Compound, Symmetry, Theory, Remark, Energy of mixing from Ir4Co and Ir4Ru in the I4/m structure [meV/atom]
Ir8CoRu, P4/m, PBEsol+SOC, doubtful: it includes the strain energy of another functional's geometry, 4.303